First-principles data

At the HSE06 + Boltzmann transport with a constant mean free path level, Pb2BiAuTe2S3 (Pmmn) (r2SCAN structure, axes a < c < b) (remark: the same calculation in r2SCAN missed its lab check; without dispersion, so weakly bound layers or chains may lie too far apart; so anisotropic that a polycrystal's value can lie far from the mean; numerically unsure, as it hardly conducts in one direction) shows an ordinary weak-field Hall coefficient at 295 K (negative if electron-like) (field along a) of 3.88 ×10⁻¹⁰ m³/C, an ordinary weak-field Hall coefficient at 295 K (negative if electron-like) (field along b) of 20.6 ×10⁻¹⁰ m³/C, an ordinary weak-field Hall coefficient at 295 K (negative if electron-like) (field along c) of -24.9 ×10⁻¹⁰ m³/C and an ordinary weak-field Hall coefficient at 295 K (negative if electron-like) (averaged over directions) of -0.145 ×10⁻¹⁰ m³/C.

According to LAK + Boltzmann transport with a constant mean free path, Y5S7 (C2/m) (r2SCAN structure, axes b < c < a) (remark: the same calculation in r2SCAN missed its lab check; a component's sign depends on the scattering that is assumed; so anisotropic that a polycrystal's value can lie far from the mean) has an ordinary weak-field Hall coefficient at 295 K (negative if electron-like) (averaged over directions) of -2.86 ×10⁻¹⁰ m³/C.

At the HSE06 + Boltzmann transport with a constant mean free path level, La7Pd3 (#186) (DFT-r2SCAN optimised crystal structure) (remark: the same calculation in r2SCAN missed its lab check) shows an ordinary weak-field Hall coefficient at 295 K (negative if electron-like) (field along a) of 5.60 ×10⁻¹⁰ m³/C, an ordinary weak-field Hall coefficient at 295 K (negative if electron-like) (field along c) of -22.0 ×10⁻¹⁰ m³/C and an ordinary weak-field Hall coefficient at 295 K (negative if electron-like) (averaged over directions) of -3.60 ×10⁻¹⁰ m³/C.

According to r²SCAN + SOC + Boltzmann transport with a constant relaxation time, NaCl-type ScSb (DFT-r2SCAN optimised crystal structure) (remark: the same calculation in r2SCAN missed its lab check on Hall coefficients for a constant mean free path; without dispersion, so weakly bound layers or chains may lie too far apart; the mean Hall coefficient's sign depends on the scattering that is assumed) has an ordinary weak-field Hall coefficient at 295 K (negative if electron-like) of 2.07 ×10⁻¹⁰ m³/C.

According to PBEsol + Boltzmann transport with a constant mean free path, LuAu2 (#139) (DFT-r2SCAN optimised crystal structure) (remark: the same calculation in r2SCAN missed its lab check) has an ordinary weak-field Hall coefficient at 295 K (negative if electron-like) (field along a) of -2.32 ×10⁻¹⁰ m³/C, an ordinary weak-field Hall coefficient at 295 K (negative if electron-like) (field along c) of 3.21 ×10⁻¹⁰ m³/C and an ordinary weak-field Hall coefficient at 295 K (negative if electron-like) (averaged over directions) of -0.477 ×10⁻¹⁰ m³/C.

At the HSE06 + Boltzmann transport with a constant relaxation time level, CaZnPb (#194) (DFT-r2SCAN optimised crystal structure) (remark: the same calculation in r2SCAN missed its lab check on Hall coefficients for a constant mean free path; the mean Hall coefficient's sign depends on the scattering that is assumed; so anisotropic that a polycrystal's value can lie far from the mean) shows an ordinary weak-field Hall coefficient at 295 K (negative if electron-like) (field along a) of 39.9 ×10⁻¹⁰ m³/C, an ordinary weak-field Hall coefficient at 295 K (negative if electron-like) (field along c) of 151 ×10⁻¹⁰ m³/C and an ordinary weak-field Hall coefficient at 295 K (negative if electron-like) (averaged over directions) of 76.9 ×10⁻¹⁰ m³/C.

According to PBEsol + Boltzmann transport with a constant relaxation time, LaIr2Ge2 (#129) (DFT-r2SCAN optimised crystal structure) (remark: the same calculation in r2SCAN missed its lab check on Hall coefficients for a constant mean free path; a component's sign depends on the scattering that is assumed; so anisotropic that a polycrystal's value can lie far from the mean) has an ordinary weak-field Hall coefficient at 295 K (negative if electron-like) (field along a) of 5.28 ×10⁻¹⁰ m³/C, an ordinary weak-field Hall coefficient at 295 K (negative if electron-like) (field along c) of 0.037 ×10⁻¹⁰ m³/C and an ordinary weak-field Hall coefficient at 295 K (negative if electron-like) (averaged over directions) of 3.53 ×10⁻¹⁰ m³/C.

At the r²SCAN + SOC + Boltzmann transport with a constant mean free path level, LuB2C2 (#127) (DFT-r2SCAN optimised crystal structure) (remark: the same calculation in r2SCAN missed its lab check) shows an ordinary weak-field Hall coefficient at 295 K (negative if electron-like) (field along a) of -3.43 ×10⁻¹⁰ m³/C, an ordinary weak-field Hall coefficient at 295 K (negative if electron-like) (field along c) of -1.60 ×10⁻¹⁰ m³/C and an ordinary weak-field Hall coefficient at 295 K (negative if electron-like) (averaged over directions) of -2.82 ×10⁻¹⁰ m³/C.

According to r²SCAN + Boltzmann transport with a constant relaxation time, β-Mo2N (DFT-r2SCAN optimised crystal structure) (remark: this method missed its lab check on Hall coefficients for a constant mean free path; the lattice has imaginary phonons at 295 K in one or more functionals) has an ordinary weak-field Hall coefficient at 295 K (negative if electron-like) (field along a) of -1.04 ×10⁻¹⁰ m³/C, an ordinary weak-field Hall coefficient at 295 K (negative if electron-like) (field along c) of -1.19 ×10⁻¹⁰ m³/C and an ordinary weak-field Hall coefficient at 295 K (negative if electron-like) (averaged over directions) of -1.08 ×10⁻¹⁰ m³/C.

According to r²SCAN + Boltzmann transport with a constant relaxation time, NbCoSi (#62) (r²SCAN meta-GGA geometry, axes labelled c, a, b from longest to shortest) (remark: this method missed its lab check on Hall coefficients for a constant mean free path; the mean Hall coefficient's sign depends on the scattering that is assumed) has an ordinary weak-field Hall coefficient at 295 K (negative if electron-like) (field along a) of -21.5 ×10⁻¹⁰ m³/C, an ordinary weak-field Hall coefficient at 295 K (negative if electron-like) (field along b) of 1.25 ×10⁻¹⁰ m³/C, an ordinary weak-field Hall coefficient at 295 K (negative if electron-like) (field along c) of -1.33 ×10⁻¹⁰ m³/C and an ordinary weak-field Hall coefficient at 295 K (negative if electron-like) (averaged over directions) of -7.20 ×10⁻¹⁰ m³/C.

According to PBEsol + Boltzmann transport with a constant mean free path, YPdSi (#59) (r2SCAN-relaxed structure, a < c < b) (remark: the same calculation in r2SCAN missed its lab check; a component's sign depends on the scattering that is assumed; so anisotropic that a polycrystal's value can lie far from the mean) has an ordinary weak-field Hall coefficient at 295 K (negative if electron-like) (field along a) of -1.66 ×10⁻¹⁰ m³/C, an ordinary weak-field Hall coefficient at 295 K (negative if electron-like) (field along b) of 9.90 ×10⁻¹⁰ m³/C, an ordinary weak-field Hall coefficient at 295 K (negative if electron-like) (field along c) of 4.02 ×10⁻¹⁰ m³/C and an ordinary weak-field Hall coefficient at 295 K (negative if electron-like) (averaged over directions) of 4.08 ×10⁻¹⁰ m³/C.

At the r²SCAN + SOC + Boltzmann transport with a constant mean free path level, TaPd2 (#71) (r2SCAN-relaxed structure, a < b < c) (remark: the same calculation in r2SCAN missed its lab check; the mean Hall coefficient's sign depends on the scattering that is assumed; so anisotropic that a polycrystal's value can lie far from the mean) shows an ordinary weak-field Hall coefficient at 295 K (negative if electron-like) (field along a) of -0.227 ×10⁻¹⁰ m³/C, an ordinary weak-field Hall coefficient at 295 K (negative if electron-like) (field along b) of -1.64 ×10⁻¹⁰ m³/C, an ordinary weak-field Hall coefficient at 295 K (negative if electron-like) (field along c) of 0.322 ×10⁻¹⁰ m³/C and an ordinary weak-field Hall coefficient at 295 K (negative if electron-like) (averaged over directions) of -0.516 ×10⁻¹⁰ m³/C.

According to r²SCAN + Boltzmann transport with a constant relaxation time, LaAuSn (#186) (DFT-r2SCAN optimised crystal structure) (remark: this method missed its lab check on Hall coefficients for a constant mean free path; its Fermi surface is small, so slight doping could change this greatly) has an ordinary weak-field Hall coefficient at 295 K (negative if electron-like) (field along a) of 399 ×10⁻¹⁰ m³/C, an ordinary weak-field Hall coefficient at 295 K (negative if electron-like) (field along c) of 636 ×10⁻¹⁰ m³/C and an ordinary weak-field Hall coefficient at 295 K (negative if electron-like) (averaged over directions) of 478 ×10⁻¹⁰ m³/C.

According to PBEsol + Boltzmann transport with electron-phonon scattering, NbGa3 (#139) (remark: the same calculation in r2SCAN missed its lab check on Hall coefficients for a constant mean free path) has an ordinary weak-field Hall coefficient at 295 K (negative if electron-like) (field along a) of -16.5 ×10⁻¹⁰ m³/C, an ordinary weak-field Hall coefficient at 295 K (negative if electron-like) (field along c) of 72.1 ×10⁻¹⁰ m³/C, an ordinary weak-field Hall coefficient at 295 K (negative if electron-like) (averaged over directions) of 13.1 ×10⁻¹⁰ m³/C and a phonon-limited Hall mobility at 295 K (from the means over directions) of 55 cm²/(V s).

According to r²SCAN + Boltzmann transport with a constant relaxation time, ScNi (Pm-3m) (r2SCAN structure) (remark: this method missed its lab check on Hall coefficients for a constant mean free path) has an ordinary weak-field Hall coefficient at 295 K (negative if electron-like) of -0.334 ×10⁻¹⁰ m³/C.

According to r²SCAN + SOC + Boltzmann transport with a constant mean free path, A15 Nb3Bi (DFT-r2SCAN optimised crystal structure) (remark: the same calculation in r2SCAN missed its lab check; the mean Hall coefficient's sign depends on the scattering that is assumed) has an ordinary weak-field Hall coefficient at 295 K (negative if electron-like) of 6.24 ×10⁻¹⁰ m³/C.